Calculated properties

NH2/NH-terminated amorphous Si3N4 (4.3 NH2/nm², 4.3 NH/nm²), MoCl5 adsorbed on a full inhibitor layer of 2,2,6,6-tetramethyl-3,5-heptanedione (enol) (bound by Hthd + NH2* → C11H19O2* + NH3; 1.7 per nm²), slab cell with a surface area of 1.16 nm² / transition-state theory on HSE06-D3(BJ)//r2SCAN+rVV10 (remark: not checked against measurements; its electronic state is in doubt; one patch of a glass that a learned potential made; the slab has a lower form; with estimated vibrations) / activation energy of non-dissociative desorption at 400 °C (Arrhenius): 0.49 eV / log10 of the rate coefficient for molecular desorption in s⁻¹ at 250 °C: 11.7 / log10 of the rate coefficient for molecular desorption in s⁻¹ at 400 °C: 12.7
wz-AlN with a cation-site Dy concentration of 25%, cell and ions relaxed to zero stress, one Al36Dy12N48 SQS cell, single ferroelectric domain / DFT-HSE06 (remark: not checked against measurements) / piezoelectric tensor element e33: 1.83 C/m2 / piezoelectric tensor element e31: -0.73 C/m2 / piezoelectric tensor element e15: -0.39 C/m2 / clamped-film piezoelectric coefficient e31,f: -1.54 C/m2
Si(111), with one H on each top Si atom, N atom (in C9H24HfN3; bonded to 2 C and Hf; one of 3 alike) of the adsorbed product of the step Si-H* + Hf(NEtMe)4 → Si-Hf(NEtMe)3* + HNEtMe, coverage 0.87 per nm² / r2SCAN on r2SCAN+rVV10 geometries (remark: the product may have lower forms) / Bader charge on N in the ground state: -1.30 e / Q_Bader of N (final state, incl. core-hole charge): -1.19 e / adsorbate's uptake of Bader electrons in response to core ionisation (overstates the charge transfer): 0.20
dissociation of SiBr3* into SiBr2* and Br* on the Si-terminated TiSi(210) surface (lattice parameters b < c < a) / harmonic transition-state theory on rev-vdW-DF2 (remark: this method missed its lab check on barriers) / base-10 logarithm of the forward reaction rate constant in s⁻¹ at 200 °C: 11.9 / base-10 logarithm of the forward reaction rate constant in s⁻¹ at 300 °C: 12.0 / base-10 logarithm of the forward reaction rate constant in s⁻¹ at 400 °C: 12.1 / log10 of the reverse rate coefficient in s⁻¹ per surface site at 300 °C, for unit coverages of the reacting species: 9.6
amorphous oxide with a metal composition of In:Ga:Zn = 1:1:4, O atom (bonded to 1 In, 1 Ga and 1 Zn; to 1 In, 1 Ga and 2 Zn without the defect; 1.62 Å from the defect) at interstitial H (charge +1; as a hydroxyl; nearest metals Zn at 2.3 Å, Ga at 2.4 Å, Ga at 2.7 Å, Zn at 2.8 Å and Zn at 3.2 Å) / HSE06 on r2SCAN geometries (remark: such values missed their lab check; a learned potential made the glass; includes a lasting rearrangement of the glass) / nuclear quadrupole coupling constant C_Q of ¹⁷O: -2.71 MHz
RhLi4H4 [I4/m, #87], at the r2SCAN equilibrium geometry / LAK / Sharvin conductance per unit area through the (001) plane: 0.422 ×10¹⁵ S/m² / Sharvin conductance per unit area through the (100) plane: 0.305 ×10¹⁵ S/m² / Sharvin conductance per unit area through the (110) plane: 0.298 ×10¹⁵ S/m² / Sharvin conductance per unit area through the (101) plane: 0.416 ×10¹⁵ S/m² / Sharvin conductance per unit area through the (111) plane: 0.399 ×10¹⁵ S/m²
melt-quenched amorphous InGaZnO4 (quench rate 3 K/ps), Ga atom (bonded to 5 O; 3.76 Å from the defect) at interstitial H (charge -1; as a hydroxyl; nearest metals Ga at 2.4 Å, Zn at 2.5 Å, Ga at 2.5 Å, Zn at 2.7 Å and Zn at 2.8 Å) / DFT-r2SCAN (remark: not checked against measurements; a learned potential made the glass; it may ionize in a larger cell; metals trap two of the electrons, and in HSE06 such forms are almost never as stable as charge +1; includes a lasting rearrangement of the glass; without the cell's charged background, about 0.2 eV higher per unit of positive charge; with the core hole its sign may differ) / initial-state Ga 1s core-level binding energy shift relative to the Ga average in the defect-free film: -0.17 eV / initial-state ΔBE(Ga 1s) vs. the same atom without the defect: -0.18 eV
the reaction SiI2OCH(CH3)2* → CH3CH(CH3)O* + SiI2* on Si-terminated C49-TiSi2(021) (axes a < c < b) / optB88-vdW//rev-vdW-DF2 (remark: the same calculation in rev-vdW-DF2 missed its lab check) / activation energy from the adsorbed reactant: 0.40 eV
W(110) (clean surface), bis(cyclopentadienyl)dihydridomolybdenum adsorbed on a full inhibitor layer of butanethiol (bound by BuSH → C4H9* + S* + ½ H2; 2.7 per nm²), cell footprint 1.48 nm², gas pressure set to 10 Pa / transition-state theory on rev-vdW-DF2//r2SCAN+rVV10 (remark: not checked against measurements; with estimated vibrations) / log10 of the equilibrium fractional coverage by the intact molecule at 250 °C, ignoring reactions: -7.8
interstitial O in amorphous In-Ga-Zn oxide (In:Ga:Zn = 2:3:1), at a site where it rests at charge 0 as a peroxide ion, with O bonded to In at 2.11 Å, In at 2.17 Å, and O bonded to In at 2.12 Å, In at 2.12 Å, Fermi level at the conduction band minimum, against ½O2 / DFT-HSE06 (remark: a learned potential made the glass; not checked against measurements, and a related check on crystals missed; a single hole may be bound too weakly; one site in one model; a lower form of another sort isn't counted) / E_f (q = -1): 0.31 eV
CrO2F⁻ formation by electron attachment to gas-phase CrO2F2 with loss of a neutral fluorine atom / PBE0-D3(BJ)//ωB97X-D3(BJ) (remark: not checked against measurements; the double hybrid and the other functionals disagree) / reaction threshold energy from thermochemistry at 0 K: 0.92 eV
gas-phase dissociation SiMe2(OtBu)⁻ → SiMe(OtBu)⁻ + CH3 / ωB97M-V//ωB97X-D3(BJ) (remark: not checked against measurements) / 0 K dissociation energy: 3.18 eV
Mo(110) (clean surface), reaction MoOF4 → MoOF3* + F*, cell footprint 1.12 nm², gas pressure set to 10 Pa / transition-state theory on r2SCAN+rVV10 (remark: this method missed its lab check on sticking probabilities; an upper limit; no saddle was found) / log10 of the net turnover frequency in s⁻¹ at 150 °C, neglecting competing reactions: 4.3 / log10 of the net turnover frequency in s⁻¹ at 250 °C, neglecting competing reactions: 4.2 / log10 of the net turnover frequency in s⁻¹ at 350 °C, neglecting competing reactions: 4.2 / log10 of the net turnover frequency in s⁻¹ at 450 °C, neglecting competing reactions: 4.2
the reaction HCl* → Cl* + H* on Si-terminated tetragonal WSi2(112) / RPBE//rev-vdW-DF2 (remark: not checked against measurements) / reaction energy for separately adsorbed reactants and products: -1.83 eV
monoclinic (P21/c) Hf0.5Zr0.5O2 with Gd on 6.25% and Si on 3.12% of cation sites and compensating vacancies on 1.56% of O sites, relaxed lattice parameters and positions (zero stress), one Zr15Hf14Gd2SiO63 SQS, no configurational averaging / DFT-r2SCAN (remark: not checked against measurements) / total energy relative to the ferroelectric orthorhombic phase (Pca21): -40.6 meV per formula unit
O⁻ production by DEA to gas-phase SeOF2 with SeF2 as the neutral fragment / B2GP-PLYP-D3(BJ)//ωB97X-D3(BJ) (remark: not checked against measurements) / reaction threshold energy from thermochemistry at 0 K: 3.11 eV
the gas-phase reaction HfCp2Br2 → HfCp2Br + Br / PBE0-D3(BJ) (remark: not checked against measurements) / bond strength as the dissociation enthalpy at T = 298 K: 377.3 kJ/mol / reaction entropy at 298 K and 1 bar: 145 J/(mol K)
first transition state in the aqueous cleavage of the Si-O bond of SiF3-OSi(CH3)3 (a cluster model of a silylated oxide or low-k film) by water, 3 further explicit waters, in pure water, associative path; at this point: 2 Si-O bonds form / ωB97M-V/SMD//B3LYP-D4 / Wiberg index of the scissile Si–O bond to the leaving group: 0.69 / q_IAO(central Si): 2.03 e / IAO partial charge of the leaving oxygen atom: -0.99 e
Nb–O bond cleavage in NbO(OH)2-ONbO(OH)2 (a cluster model of Nb2O5) by HF together with H3O⁺ in aqueous solution, 3 extra explicit H2O, [preassociated etchant] = 1 M, via initial coordination of the entering group to the metal / LC-ωPBE-D3(BJ)/SMD//B3LYP-D4 (remark: this method missed its lab check; includes the metal's uptake of water; the metal may hold too few waters; forms with a further bridge, which can be much lower, were left out) / ΔG of the reactant complex vs. separated reactants (25 °C): -32.6 kJ/mol / activation free energy ΔG‡ from the isolated reactants to TS1 at 25 °C (H transfer with formation of the Nb-F bond): -7.8 kJ/mol / ΔG(separated reactants → intermediate) at 25 °C, with the bond still intact and a new ligand other than water on the metal: -67.9 kJ/mol / free energy of the second transition state (Nb–O bond breaking) relative to the isolated reactants at 25 °C: -36.2 kJ/mol / ΔG_PC relative to isolated reactants (T = 25 °C): -54.6 kJ/mol
HfC [Fm-3m, #225], Cu diffusing by the vacancy mechanism, substitutional on the C site, paired with V_C / PBEsol on r2SCAN geometries (remark: not checked against measurements; activation energies built on it missed their lab check) / migration energy for three-dimensional diffusion: 3.34 eV / highest saddle-point energy for solute jumps, relative to the most stable solute–vacancy pair: 1.74 eV
the gas-phase dissociative electron attachment e⁻ + NbBr4 → NbBr3 + Br⁻ / CCSD(T)//ωB97X-D3(BJ) (remark: not checked against measurements) / reaction threshold energy from thermochemistry at 0 K: 0.21 eV
NiAl [Pm-3m], interstitial H, under 1 bar of H2, if no compound forms / r2SCAN+rVV10 on rescaled r2SCAN geometries (remark: not checked against measurements) / log10 of the hydrogen solubility (atoms per host atom) at 100 °C: -13.0 / log10 of the hydrogen solubility (atoms per host atom) at 400 °C: -8.6 / log10 of the hydrogen solubility (atoms per host atom) at 800 °C: -6.6
C2H4/ε-TaN(10-11) (N-terminated surface) / r2SCAN+rVV10//rev-vdW-DF2 (remark: the same calculation in rev-vdW-DF2 missed its lab check) / ΔE_ads (negative for stable adsorption): -2.36 eV / energy of formation from CH4(g) and H2(g): 0.26 eV
ZrHfO4 [Cmmm, #65], substitutional S impurity at the O site, Wyckoff 4j, CN = 2 (Hf) + 1 (Zr), ⟨d⟩ = 2.10 Å / DD-RSH-CAM (remark: an unsure finite-size correction) / (6+/4+) charge transition level above the VBM: 2.69 eV / (6+/4+) charge transition level below the CBM: 3.76 eV
zinc-blende ZnTe, substitutional Si impurity at the Zn site / DD-RSH-CAM / d_NN(Si–Te) at q = +2: 2.54 angstrom / magnitude of the Si displacement from its lattice site for defect charge +2: 0.00 angstrom / d_NN(Si–Te) at q = +1: 2.62 angstrom / magnitude of the Si displacement from its lattice site for defect charge +1: 0.10 angstrom / d_NN(Si–Te) at q = 0: 2.64 angstrom / magnitude of the Si displacement from its lattice site for defect charge 0: 1.84 angstrom
a-Ga-Zn-O (cation ratio Ga:Zn = 2:1), Ga atom (neighbours O at 1.78, 1.87 and 1.89 Å; nearest metal Ga at 2.77 Å; 1.82 Å from the defect) with the most spin in its sphere at an O vacancy (charge +1; the missing O was bonded to 2 Ga and 2 Zn; nearest metals Ga at 1.8 Å, Ga at 2.0 Å, Zn at 2.5 Å, Zn at 2.5 Å and Zn at 2.8 Å) / DFT-r2SCAN (remark: not checked against measurements; a learned potential made the glass; this method's Ga and In couplings were 30 to 70% too small in two measured radicals; the isotropic part lacks core polarization; this form is never the stable one in HSE06) / isotropic average Tr(A)/3 of the ⁶⁹Ga hyperfine tensor: 1121 MHz / smallest-magnitude principal component of the ⁶⁹Ga HFC tensor: 1072 MHz / gallium-69 principal hyperfine parameter A of intermediate magnitude: 1074 MHz / ⁶⁹Ga hyperfine principal value (largest in magnitude): 1216 MHz
N_O in amorphous In-Ga-Zn-O (In:Ga:Zn = 1:4:1), O site, d(Ga–O) = 1.83, 1.92, 2.15 Å in the defect-free cell / DFT-HSE06 (remark: a learned potential made the glass; not checked against measurements, and a related check on crystals missed; a single hole may be bound too weakly; one site in one model; includes a lasting rearrangement of the glass) / (+/0) charge transition level below the CBM: 0.89 eV / (+/0) charge transition level above the VBM: 2.10 eV
wz-Ga0.75Sc0.25N with a cation-site Gd concentration of 4.17%, relaxed lattice parameters and positions (zero stress), one Ga34Sc12Gd2N48 SQS, no configurational averaging / r2SCAN+rVV10 / mean Born effective charge of nitrogen at right angles to the c axis: -2.81 e / mean Z*_33 of N (3 ∥ c): -2.95 e
Cd2PtBa [Cmcm, #63], DFT-r2SCAN optimised structure, a_0 < c_0 < b_0 / r2SCAN+SOC + Boltzmann transport with a constant mean free path (remark: not checked against measurements) / transverse orbital magnetoresistance Δρ/ρ at Bλ = 100 T nm (averaged over three axes): 2.8 % / transverse orbital magnetoresistance Δρ/ρ at Bλ = 1000 T nm (averaged over three axes): 75 % / longitudinal orbital MR (three-axis average, field × mean free path = 100 T nm): 1.4 % / longitudinal orbital MR (three-axis average, field × mean free path = 1000 T nm): 23 %
OH-terminated amorphous HfO2 (6.7 OH nm⁻²), reaction Hf(MeCp)2Me2 → Hf(MeCp)2Me* + Me* (Hf(MeCp)2Me2 = dimethylbis(methylcyclopentadienyl)hafnium), slab cell with a surface area of 1.19 nm² / r2SCAN+rVV10 (remark: this method missed its lab check on barriers; a lower path may exist; one patch of a glass that a learned potential made; other bonds change too) / TS energy relative to separated reactants: 0.05 eV
SiGe [F-43m, #216], Ge PKA, primary knock-on atom with 4 bonds to Si, initial velocity along [-0.08 -1 -0.75], 33° from head-on with a bonded neighbor, aimed 0.6 Å wide of the Ge atom 3.9 Å ahead, 144-atom system at 0 K / r2SCAN molecular dynamics / maximum displacement of the primary knock-on atom after a recoil of 17.2 eV: 2.89 angstrom / maximum displacement of the primary knock-on atom after a recoil of 20.6 eV: 3.15 angstrom / maximum displacement of the primary knock-on atom after a recoil of 24.8 eV: 3.61 angstrom / maximum displacement of the primary knock-on atom after a recoil of 29.7 eV: 4.65 angstrom / maximum displacement of the primary knock-on atom after a recoil of 35.7 eV: 5.27 angstrom / maximum displacement of the primary knock-on atom after a recoil of 42.8 eV: 5.99 angstrom
gas-phase elimination of atomic hydrogen from SiHFClI⁺ yielding SiFClI⁺ / ωB97M-V//ωB97X-D3(BJ) (remark: not checked against measurements) / 0 K dissociation energy: 1.82 eV